{"compound": "beryllium-doped GaSe with a dopant concentration of 10^17.2 cm⁻³, grown at 900 °C and anion share 0.7", "method": "VASP (PBEsol with hybrid band edges)", "log10 of the hole concentration in cm⁻³": 12.49, "log₁₀(compensating charge density/cm⁻³)": 17.19, "decimal logarithm of the solubility in atoms per cubic centimetre": 18.05, "supersaturation in energy terms [eV]": -0.330}
{"compound": "ThPd2", "space_group": "I4/mmm", "method": "DFT (r2SCAN)", "density [g cm⁻³]": 11.44, "crystal binding energy relative to isolated atoms [eV per atom]": 5.53, "total DOS at the Fermi energy [per eV per atom]": 0.272}